Crystal	Case	Theory	Remark	Optical dielectric constant normal to the c-axis	εzz^∞ (z ∥ c)
Zn and Sn co-doped wurtzite AlN (8.33% and 8.33% of cation sites, respectively)	cell and ions relaxed to zero stress, single Al₄₀Zn₄Sn₄N₄₈ SQS cell	DFT-PBEsol	the same calculation in r2SCAN+rVV10 missed its lab check	4.98	5.31
O-doped wurtzite Al₀.₇₅Sc₀.₂₅N with O on 6.25% of anion sites and charge-compensating vacancies on 2.08% of cation sites	film orientation (0001), +1% biaxial strain, Al₃₅Sc₁₂N₄₅O₃ simulation cell, one quasi-random structure	DFT (LDA)	the same calculation in r2SCAN+rVV10 missed its lab check	5.02	5.22
Y-doped wurtzite AlN with Y on 16.7% of cation sites, filling adjacent (0001) planes one after another	relaxed lattice, Al₄₀Y₈N₄₈ simulation cell	DFT-r2SCAN	the same calculation in r2SCAN+rVV10 missed its lab check	4.90	4.76
Cd-doped wurtzite ZnO with Cd on 4.17% of cation sites	cell and ions relaxed to zero stress, single Zn₄₆Cd₂O₄₈ SQS cell	DFT (LDA)	the same calculation in r2SCAN+rVV10 missed its lab check	5.24	5.28
Sr and Ti co-doped wurtzite AlN (25% and 25% of cation sites, respectively)	cell and ions relaxed to zero stress, single Al₂₄Sr₁₂Ti₁₂N₄₈ SQS cell	r²SCAN+rVV10	this method missed its lab check	5.73	5.76
wurtzite AlN with Sc on 41.7% of the cation sites	(0001) film at 0% biaxial strain, one quasi-random Al28Sc20N48 cell	DFT (LDA)	the same calculation in r2SCAN+rVV10 missed its lab check	5.58	5.94
Er-doped wurtzite GaN with Er on 41.7% of cation sites	cell and ions relaxed to zero stress, single Ga₂₈Er₂₀N₄₈ SQS cell	DFT-PBEsol	the same calculation in r2SCAN+rVV10 missed its lab check	6.58	6.71
Be and Si co-doped wurtzite GaN (25% and 25% of cation sites, respectively)	cell and ions relaxed to zero stress, single Ga₂₄Be₁₂Si₁₂N₄₈ SQS cell	r²SCAN+rVV10	this method missed its lab check	4.89	5.04
wurtzite-structure GaN with 18.8% cation-site occupancy by titanium and 6.25% charge-compensating metal-site vacancies	cell and ions relaxed to zero stress, single Ga₃₆Ti₉N₄₈ SQS cell	DFT-HSE06	the same calculation in r2SCAN+rVV10 missed its lab check	5.38	5.59
wurtzite-structure Al₀.₇₅Sc₀.₂₅N with 6.25% cation-site occupancy by hafnium and 2.08% charge-compensating metal-site vacancies	film orientation (0001), -1% biaxial strain, Al₃₂Sc₁₂Hf₃N₄₈ simulation cell, one quasi-random structure	DFT-r2SCAN	the same calculation in r2SCAN+rVV10 missed its lab check	4.95	5.23
Ca and Ti co-doped wurtzite AlN (8.33% and 8.33% of cation sites, respectively)	film orientation (0001), -1% biaxial strain, Al₄₀Ca₄Ti₄N₄₈ simulation cell, one quasi-random structure	DFT (LDA)	the same calculation in r2SCAN+rVV10 missed its lab check	5.06	5.39
Be and Sn co-doped wurtzite AlN (8.33% and 8.33% of cation sites, respectively)	cell and ions relaxed to zero stress, single Al₄₀Be₄Sn₄N₄₈ SQS cell	DFT-r2SCAN	the same calculation in r2SCAN+rVV10 missed its lab check	4.45	4.71
hexagonal wurtzite AlN with a cation-site Si fraction of 8.33% and an anion-site C fraction of 8.33%	cell and ions relaxed to zero stress, single Al₄₄Si₄C₄N₄₄ SQS cell	r²SCAN+rVV10	this method missed its lab check	4.38	4.59
Be-doped wurtzite ZnO with Be on 41.7% of cation sites	cell and ions relaxed to zero stress, single Zn₂₈Be₂₀O₄₈ SQS cell	DFT (LDA)	the same calculation in r2SCAN+rVV10 missed its lab check	3.91	4.01
Sr and Ge co-doped wurtzite GaN (12.5% and 12.5% of cation sites, respectively)	cell and ions relaxed to zero stress, single Ga₃₆Sr₆Ge₆N₄₈ SQS cell	DFT (LDA)	the same calculation in r2SCAN+rVV10 missed its lab check	6.24	6.31
O-doped wurtzite AlN with O on 6.25% of anion sites and charge-compensating vacancies on 2.08% of cation sites	(0001)-oriented film, 0% biaxial strain, Al₄₇N₄₅O₃ supercell	DFT-r2SCAN	the same calculation in r2SCAN+rVV10 missed its lab check	4.07	4.25
Lu-doped wurtzite GaN with Lu on 16.7% of cation sites	film orientation (0001), +3% biaxial strain, Ga₄₀Lu₈N₄₈ simulation cell, one quasi-random structure	r²SCAN+rVV10	this method missed its lab check	5.86	5.87
Gd-doped wurtzite GaN with Gd on 8.33% of cation sites	film orientation (0001), +3% biaxial strain, Ga₄₄Gd₄N₄₈ simulation cell, one quasi-random structure	r²SCAN+rVV10	this method missed its lab check	5.92	5.86
Zn and W co-doped wurtzite GaN (6.25% and 2.08% of cation sites, respectively)	cell and ions relaxed to zero stress, single Ga₄₄Zn₃WN₄₈ SQS cell	DFT-PBEsol	the same calculation in r2SCAN+rVV10 missed its lab check	6.11	6.38
Mg and Hf co-doped wurtzite AlN (12.5% and 12.5% of cation sites, respectively)	cell and ions relaxed to zero stress, single Al₃₆Mg₆Hf₆N₄₈ SQS cell	DFT (LDA)	the same calculation in r2SCAN+rVV10 missed its lab check	4.97	5.30
Ga-doped wurtzite Al₀.₇₅Sc₀.₂₅N with Ga on 8.33% of cation sites	film orientation (0001), +2% biaxial strain, Al₃₂Sc₁₂Ga₄N₄₈ simulation cell, one quasi-random structure	r²SCAN+rVV10	this method missed its lab check	4.93	5.16
wurtzite-structure Zn₀.₆₇Mg₀.₃₃O with 12.5% cation-site occupancy by lanthanum and 6.25% charge-compensating metal-site vacancies	cell and ions relaxed to zero stress, single Zn₂₃Mg₁₆La₆O₄₈ SQS cell	DFT (LDA)	the same calculation in r2SCAN+rVV10 missed its lab check	4.03	4.08
wurtzite Al0.67Sc0.33N with Ga on 50% of the cation sites	stress-free, one quasi-random Ga24Sc16Al8N48 cell	DFT-r2SCAN	the same calculation in r2SCAN+rVV10 missed its lab check	5.52	5.72
Mg and Ti co-doped wurtzite AlN (8.33% and 8.33% of cation sites, respectively)	film orientation (0001), -1% biaxial strain, Al₄₀Mg₄Ti₄N₄₈ simulation cell, one quasi-random structure	r²SCAN+rVV10	this method missed its lab check	4.56	4.89
In and La co-doped wurtzite AlN (8.33% and 8.33% of cation sites, respectively)	cell and ions relaxed to zero stress, single Al₄₀In₄La₄N₄₈ SQS cell	DFT-HSE06	the same calculation in r2SCAN+rVV10 missed its lab check	4.72	4.84
Zn and Zr co-doped wurtzite GaN (16.7% and 16.7% of cation sites, respectively)	film orientation (0001), 0% biaxial strain, Ga₃₂Zn₈Zr₈N₄₈ simulation cell, one quasi-random structure	DFT-PBEsol	the same calculation in r2SCAN+rVV10 missed its lab check	6.71	6.91
La-doped wurtzite GaN with La on 16.7% of cation sites	film orientation (0001), +2% biaxial strain, Ga₄₀La₈N₄₈ simulation cell, one quasi-random structure	DFT-r2SCAN	the same calculation in r2SCAN+rVV10 missed its lab check	6.34	6.28
wurtzite AlN in which Be replaces 6.25% of the cations and 2.08% of the N sites are left vacant for charge compensation	cell and ions relaxed to zero stress, single Al₄₅Be₃N₄₇ SQS cell	DFT-r2SCAN	the same calculation in r2SCAN+rVV10 missed its lab check	4.21	4.42
Zn and W co-doped wurtzite AlN (6.25% and 2.08% of cation sites, respectively)	cell and ions relaxed to zero stress, single Al₄₄Zn₃WN₄₈ SQS cell	DFT-HSE06	the same calculation in r2SCAN+rVV10 missed its lab check	4.33	4.55
In-doped wurtzite GaN with In on 33.3% of cation sites	film orientation (0001), 0% biaxial strain, Ga₃₂In₁₆N₄₈ simulation cell, one quasi-random structure	r²SCAN+rVV10	this method missed its lab check	6.14	6.34
Mg and Si co-doped wurtzite AlN (8.33% and 8.33% of cation sites, respectively)	film orientation (0001), 0% biaxial strain, Al₄₀Mg₄Si₄N₄₈ simulation cell, one quasi-random structure	DFT-PBEsol	the same calculation in r2SCAN+rVV10 missed its lab check	4.58	4.82
Be and Hf co-doped wurtzite AlN (25% and 25% of cation sites, respectively)	cell and ions relaxed to zero stress, single Al₂₄Be₁₂Hf₁₂N₄₈ SQS cell	r²SCAN+rVV10	this method missed its lab check	5.18	5.47